Calculated properties

When HF on Si-terminated Mo3Si(110) with 8.9 F atoms per nm² preadsorbed (1.35 nm² cell) is calculated with rev-vdW-DF2 (remark: the surface itself rearranges), the d(F_ads–Mo_surf), shortest is 2.25 Å and the fluorine–hydrogen bond length in the adsorbate is 0.99 Å.